First-principles data

At the transition-state theory on r2SCAN+rVV10 level, (cyclopentadienyl)trimethoxohafnium adsorbed on a full inhibitor layer of acetic acid (bound by AcOH + OH* → C2H3O2* + H2O; 3.4 per nm²) on amorphous SiO2 surface bearing 4.1 OH groups per nm² (in-plane cell area 1.45 nm², pressure of the gas 10 Pa) (remark: not checked against measurements; one patch of a glass that a learned potential made; the slab has a lower form; with estimated vibrations) shows a log10 of the equilibrium fractional coverage by the intact molecule, ignoring reactions (250 °C) of -11.4.
According to transition-state theory on r2SCAN+rVV10, Mo(CO)6 adsorbed on a full inhibitor layer of butylamine (bound by BuNH2 + OH* → C4H10N* + H2O; 3.6 per nm²) on amorphous Al2O3 surface bearing 7.2 OH groups per nm² (in-plane cell area 1.11 nm², pressure of the gas 10 Pa) (remark: not checked against measurements; one patch of a glass that a learned potential made; the slab has a lower form; with estimated vibrations) has a log10 of the equilibrium fractional coverage by the intact molecule, ignoring reactions (250 °C) of -8.1.
At the transition-state theory on rev-vdW-DF2//r2SCAN+rVV10 level, thiophene adsorbed on amorphous Si3N4 surface with 4.3 NH2 nm⁻² and 4.3 NH nm⁻² (in-plane cell area 1.16 nm², pressure of the gas 10 Pa) (remark: not checked against measurements; one patch of a glass that a learned potential made; the slab has a lower form) shows a log10 of the equilibrium fractional coverage by the intact molecule, ignoring reactions (250 °C) of -7.6.
At the transition-state theory on optB88-vdW//r2SCAN+rVV10 level, MoO2Cl2 adsorbed on a full inhibitor layer of butanethiol (bound by BuSH + OH* → C4H9S* + H2O; 3.1 per nm²), less one molecule per cell, on amorphous Ta2O5 surface bearing 4.7 OH groups per nm² (in-plane cell area 1.27 nm², pressure of the gas 10 Pa) (remark: not checked against measurements; one patch of a glass that a learned potential made; the slab has a lower form; with estimated vibrations) shows a log10 of the equilibrium fractional coverage by the intact molecule, ignoring reactions (400 °C) of -6.0.
At the transition-state theory on rev-vdW-DF2//r2SCAN+rVV10 level, tetrakis(dimethylamido)hafnium adsorbed on a full inhibitor layer of trimethoxy(propyl)silane (bound by Si(nPr)(OMe)3 + H* → SiC5H13O2* + CH4O; 2.0 per nm²), less one molecule per cell, on W native oxide, modeled as a-WO3 with 4.1 OH/nm² (in-plane cell area 1.46 nm², pressure of the gas 10 Pa) (remark: not checked against measurements; one patch of a glass that a learned potential made; with estimated vibrations) shows a log10 of the equilibrium fractional coverage by the intact molecule, ignoring reactions (250 °C) of -6.4.
According to transition-state theory on optB88-vdW//r2SCAN+rVV10, MoCl5 adsorbed on a full inhibitor layer of butyltrihydroxysilane (bound by Si(nBu)(OH)3 → SiC4H11O3* + ½ H2; 5.6 per nm²) on TiN (100), bare (in-plane cell area 1.78 nm², pressure of the gas 10 Pa) (remark: not checked against measurements; its electronic state is in doubt; the adsorbed precursor is ionized, so this holds only at about one per cell; with estimated vibrations) has a log10 of the equilibrium fractional coverage by the intact molecule, ignoring reactions (400 °C) of -6.8.
According to transition-state theory on rev-vdW-DF2//r2SCAN+rVV10, tricarbonyl(trimethylenemethane)ruthenium adsorbed on a full inhibitor layer of 3-hexyne (bound by hexyne → C6H9* + ½ H2; 3.4 per nm²), less one molecule per cell, on bare W(110) (1.48 nm² cell, gas at 10 Pa) (remark: not checked against measurements; with estimated vibrations) has a log10 of the equilibrium fractional coverage by the intact molecule, ignoring reactions (250 °C) of -6.7.
According to transition-state theory on HSE06-D3(BJ)//r2SCAN+rVV10, tricarbonyl(trimethylenemethane)ruthenium adsorbed on a full inhibitor layer of ethanol (bound by EtOH + OH* → C2H5O* + H2O; 5.9 per nm²), less one molecule per cell, on amorphous HfO2 surface bearing 6.7 OH groups per nm² (in-plane cell area 1.19 nm², pressure of the gas 10 Pa) (remark: not checked against measurements; one patch of a glass that a learned potential made; with estimated vibrations) has a log10 of the equilibrium fractional coverage by the intact molecule, ignoring reactions (250 °C) of -7.9.
At the transition-state theory on r2SCAN+rVV10 level, MoCl5 adsorbed on a full inhibitor layer of acetic acid (bound by AcOH → C2H3O2* + ½ H2; 7.6 per nm²) on bare Ru(0001) (1.57 nm² cell, gas at 10 Pa) (remark: not checked against measurements; each molecule is taken to wait as the bound ion; the adsorbed precursor is ionized, so this holds only at about one per cell; with estimated vibrations) shows a log10 of the equilibrium fractional coverage by the intact molecule, ignoring reactions (400 °C) of -1.4.
According to transition-state theory on r2SCAN+rVV10, FC6H4NH2 adsorbed on clean molybdenum (110) surface (in-plane cell area 1.12 nm², pressure of the gas 10 Pa) has a log10 of the equilibrium fractional coverage by the intact molecule, ignoring reactions (250 °C) of 0.0.
According to transition-state theory on r2SCAN+rVV10, HfCl4 adsorbed on Cl-capped silicon (100)-(2×1) surface, one Cl on each atom of the dimers (in-plane cell area 1.18 nm², pressure of the gas 10 Pa) (remark: not checked against measurements) has a log10 of the equilibrium fractional coverage by the intact molecule, ignoring reactions (250 °C) of -9.8.
At the transition-state theory on r2SCAN+rVV10 level, H2O adsorbed on a full inhibitor layer of butylphosphonic acid (bound by BuPO3H2 + OH* → PC4H10O3* + H2O; 3.4 per nm²) on amorphous TiO2 surface bearing 4.1 OH groups per nm² (in-plane cell area 1.46 nm², pressure of the gas 10 Pa) (remark: this method missed its lab check on layers' densities and losses; one patch of a glass that a learned potential made) shows a log10 of the equilibrium fractional coverage by the intact molecule, ignoring reactions (250 °C) of -5.5.